Simulation summary

Q: What does r2SCAN ΔSCF on r2SCAN+rVV10 geometries give for a surface Al atom (bonded to F and 3 N; 1.7 Å below the adsorbate-free surface's top heavy atom; one of 2 alike) beside intact adsorbed SiCl4 on AlN(0001) slab with three F adatoms per four first-layer Al atoms (coverage 1.00 per nm²) (remark: its lab check passed, but had no case like this; the slab has an unscreened polarization field; at best metastable, as a reacted form is lower; a bond of the surface opens)?
A: The final-state relaxation term in BE(Al 2p3/2) − BE(substrate Al 2p3/2) is 0.41 eV.

Q: What does r2SCAN+rVV10 give for a free-standing (001) film of 6 cation layers cut from polar orthorhombic (Pca21) ZrO2 (polar axis c, 1×2 cell, with 2 × (OH⁻ added on the positive face and H⁺ added on the negative face), doped with 1 Ta for Zr and 1 N for O per 53 Å² cell, dopants in the middle layers) (remark: not checked against measurements; sensitive to the arrangement of H; the k-mesh can miss a band edge)?
A: The ionisation energy of the positively polarised face is 6.35 eV, the IP (P⁻ surface) is 5.52 eV, the E_vac − E_CBM at the positive polar face is 2.66 eV, the χ (P⁻ surface) is 1.83 eV and the calculated band gap (counting any surface states) is 3.69 eV.

Task: estimate the hybrid DFT (HSE06) result for Al(C)–Cᵢ in diamond (carbon) (in its lowest form at each charge).
Answer: lowest principal value of the force dipole tensor at defect charge q = 0 (positive when it dilates the crystal) 25.8 eV, intermediate eigenvalue of the elastic dipole tensor in charge state 0 (positive for lattice expansion) 55.7 eV and largest principal value of the elastic dipole tensor in charge state 0 (positive for lattice expansion) 84.5 eV

Task: estimate the r2SCAN on HSE06 geometries result for F on O's site next to F on O's site in HfO2 (Pca21) (charge +1, spin 1/2, on the O site with 3 Hf at a mean 2.10 Å and the O site with 3 Hf at a mean 2.10 Å, about C1 symmetry, nucleus: Hf with 7 O at 2.04 to 2.27 Å, 5.8 Å from the atom with the most spin) (remark: hardly checked against measurements for such a metal; this charge is never the stable one; the electron may be partly the host's own; the orbital term is left out, and may be large; the isotropic part lacks core polarization).
Answer: isotropic hyperfine coupling constant of ¹⁷⁷Hf 13.6 MHz and axial part (A∥ − A_iso)/2 of the ¹⁷⁷Hf hyperfine tensor 0.38 MHz

Q: What does ωB97X-D3(BJ) give for the transition state of the gas-phase ligand exchange MoO2(acac)2 + BH3 → MoH(O)2(acac) + BH2OC(CH3)(CHC(CH3)(O)) (singlet path, step 2 of 2; acac: acetylacetonate)?
A: The magnitude of the imaginary wavenumber is 82 cm-1 and the Hirshfeld fragment charge (first reactant) is 0.05 e.

Q: What does hybrid DFT (HSE06) give for Si on P's site in zinc-blende GaP (F-43m) (net spin 1 μB at charge 0 and 0 μB at charge -1) (remark: such values missed their lab check)?
A: The effective phonon frequency ħΩ for charge state 0 in the 0/-1 configuration coordinate diagram is 18 meV, the Franck–Condon shift dFC in charge state -1, from the geometry of charge state 0 is 0.15 eV, the dimensionless Huang–Rhys coupling constant S for the defect relaxing in charge state -1 from its charge 0 geometry is 5.4, the effective phonon frequency ħΩ for charge state -1 in the 0/-1 configuration coordinate diagram is 26 meV and the emission FWHM at 0 K for electron capture in charge state 0 is 0.17 eV.

Task: estimate the DFT (r2SCAN) result for an H atom (neighbours Zn at 1.67 Å (which has 3 O), Zn at 1.69 Å (3 O); nearest O at 2.57 and 2.61 Å) at an O vacancy holding one H (charge +1; as H on metal; the missing O was bonded to 4 Zn; nearest metals Zn at 1.9 Å, Zn at 2.0 Å, Zn at 2.2 Å, Zn at 2.3 Å and Zn at 2.7 Å) in non-crystalline In-Zn oxide of metal composition In:Zn = 1:5 (remark: such values missed their lab check, which had only other elements; a learned potential made the glass).
Answer: C_Q(²H) 0.056 MHz and quadrupole asymmetry parameter η 0.57

Task: estimate the r2SCAN with half a core hole result for an O atom (neighbours In at 2.11 Å (which has 6 O), In at 2.16 Å (5 O), In at 2.17 Å (6 O), In at 2.37 Å (6 O)) in amorphous InGaZnO4 of low density (5.24 g/cm³) (defect-free, quenched sample 8, 1 eV broadening, energy scale calibrated to ZnO's measured peak) (remark: not checked against measurements; a learned potential made the glass).
Answer: peak absorption cross section at the oxygen K edge (1st peak out of 3) 1.50 Mb, O K-edge XAS peak cross-section (peak 2 of 3) 1.26 Mb and photoabsorption cross-section σ at the 3rd of 3 O K-edge peaks 0.42 Mb

Task: estimate the DFT (r2SCAN) result for the •Si≡C3 defect near the SiO₂/4H-SiC(11̄00) interface (0.2 Å into the 4H-SiC from interface 1, total charge 0, reaction: Si• + HF → Si-F + H) (remark: one path at one site in one model; the released atom ends up bonded, not free; a higher saddle may be missing; not checked against measurements).
Answer: Ea (forward) 0.85 eV

Q: What does r2SCAN+rVV10 give for ZrO₂ in the polar orthorhombic phase (space group Pca2_1, No. 29) with uncompensated V_O on 3.12% of O sites ((001) film at +2% biaxial strain, Zr32O62 cell, lowest unconstrained path found for polarization reversal in 32 formula units)?
A: The transition-state volume per cation is 34.94 Å^3 and the calculated band gap (at the transition state) is 1.46 eV.

Q: What does DFT (r2SCAN) give for a freestanding 0.65-nm-thick (112̄0)-oriented thin film of hexagonal MoP (molybdenum phosphide) (P6̄m2) (4 atomic layers, with 5.6 O atoms/nm² adsorbed in an ordered layer on the top face) (remark: magnetic here, unlike the bulk, perhaps spuriously)?
A: The adsorption height of O relative to the highest film atom is 1.34 Å and the smallest O adatom–Mo nearest-neighbour separation is 1.68 Å.

Task: estimate the DD-r2SCAN result for Be(Si)–Mg(Si) in 4H-silicon carbide (on the hexagonal site of Si and the hexagonal site of Si, net spin 1 μB at charge -1 and 0 μB at charge -2, in a metastable form at charge -2) (remark: the spin is unsure; such barriers missed their lab check, and real ones can be far lower).
Answer: Marcus barrier height for electron trapping at the defect with charge -1 2.12 eV and Marcus barrier for hole capture in charge state -2 0.51 eV

Q: What does LAK on r2SCAN geometries give for a Ga atom (neighbours O at 1.84, 1.90 and 1.91 Å; H at 1.62 Å; nearest metal Ga at 2.86 Å; 1.62 Å from the defect) at an O vacancy holding one H (charge 0; as H on metal; the missing O was bonded to 2 Ga and 1 Zn; nearest metals Ga at 1.7 Å, Ga at 1.9 Å, Zn at 2.0 Å, Zn at 3.1 Å and Ga at 3.3 Å) in non-crystalline Ga-Zn oxide of metal composition Ga:Zn = 2:1 (remark: a learned potential made the glass; it may ionize in a larger cell; this form is never the stable one in HSE06)?
A: The Ns↑ − Ns↓ in the atom's PAW sphere is -0.007 electrons, the p component of the local spin magnetization in the PAW sphere is 0.000 electrons and the d-orbital spin population in the atom's PAW sphere is 0.012 electrons.

Task: estimate the DFT (r2SCAN) result for BP:Sn (F-43m, N_Sn = 6.7×10²⁰ cm⁻³, 1.56% of B sites) (periodic array of neutral dopants, at the undoped r2SCAN lattice, no spin-orbit coupling) (remark: the same calculation in HSE06 missed its lab check).
Answer: optical mass for the same number of electrons added to the frozen bands of the undoped host 0.376 m_0 and unscreened ħω_p (undoped host, rigid bands, same electron concentration) 1.57 eV

Q: What does LDA on r2SCAN+rVV10 geometries give for a polar Pca2_1 Hf₀.₅Zr₀.₅O₂(001) slab between the (110) faces of two tungsten electrodes shorted together (8 cation planes thick, ordered alloy, bcc W strained to fit the film, abrupt single-domain model, polarization counted from cubic fluorite, with Nb in place of the metal of the electrode's first plane at its top interface, at the top electrode) (remark: the same calculation in r2SCAN+rVV10 missed its lab check; includes any change in the interface's bonding)?
A: The n-type SBH difference between polarization states (away from minus toward the electrode) is -0.06 eV.

Task: estimate the rev-vdW-DF2 result for outward diffusion of F at the Si/Ti-terminated Ti5Si3(0001) surface (2.1 F atoms/nm², from its most stable site 2.15 to 4.3 Å deep to that up to 2.15 Å deep) (remark: not checked against measurements).
Answer: energy barrier for the entire pathway, neglecting zero-point vibrational energy 1.94 eV, ZPE-corrected barrier minus uncorrected barrier 0 eV and pre-exponential factor at 300 °C 3.1e+12 s⁻¹